Computed values

compound & space group & case & method & result \\
\hline
AuCs$_5$O$_2$S & P4/mmm, tetragonal & - & MACE-MPA-0 (machine-learned potential) & C$_{44}$ 5.20 GPa; Voigt-Reuss-Hill Poisson ratio ν$_{VRH}$ 0.313; isotropic aggregate V$_P$ 2.678 km/s; S-wave velocity of the polycrystalline material 1.398 km/s; Debye temperature from elastic constants 138.5 K \\
NbBaP$_2$O$_8$ & P-3m1, trigonal & - & SevenNet-0 (machine-learned potential) & C$_{44}$ 16.71 GPa; Voigt-Reuss-Hill Poisson ratio ν$_{VRH}$ 0.376; isotropic aggregate V$_P$ 4.770 km/s; S-wave velocity of the polycrystalline material 2.127 km/s; Debye temperature from elastic constants 287.9 K \\
BiCo2F9 & P321 & - & PET-OMat-S (machine-learned potential) & C$_{44}$ 35.93 GPa; Voigt-Reuss-Hill Poisson ratio ν$_{VRH}$ 0.221 \\
Zn$_5$MgS$_5$Se & P3m1, trigonal & - & SevenNet-l3i5 (machine-learned potential) & C$_{44}$ 21.75 GPa; Voigt-Reuss-Hill Poisson ratio ν$_{VRH}$ 0.325; isotropic aggregate V$_P$ 5.083 km/s; S-wave velocity of the polycrystalline material 2.587 km/s; Debye temperature from elastic constants 311.5 K \\
LiBrF$_6$ & R-3m, rhombohedral & - & DFT-LDA & C$_{44}$ -548.1 GPa \\
CsGeSb & P6$_3$mc, hexagonal & with the lattice vectors of CsSnSb & GGA-PBEsol & C$_{44}$ 10.81 GPa; Voigt-Reuss-Hill Poisson ratio ν$_{VRH}$ 0.183; isotropic aggregate V$_P$ 2.516 km/s; S-wave velocity of the polycrystalline material 1.567 km/s; Debye temperature from elastic constants 150.1 K \\
InPt$_6$Cr & P4/mmm, tetragonal & - & MACE-MPA-0 (machine-learned potential) & C$_{44}$ 85.20 GPa; Voigt-Reuss-Hill Poisson ratio ν$_{VRH}$ 0.347; isotropic aggregate V$_P$ 4.183 km/s; S-wave velocity of the polycrystalline material 2.024 km/s; Debye temperature from elastic constants 269.7 K \\
Mn$_2$CoMgB & P4/mmm, tetragonal & - & PET-OMat-S (machine-learned potential) & C$_{44}$ 48.25 GPa; Voigt-Reuss-Hill Poisson ratio ν$_{VRH}$ 0.258; isotropic aggregate V$_P$ 5.891 km/s; S-wave velocity of the polycrystalline material 3.364 km/s; Debye temperature from elastic constants 478.8 K \\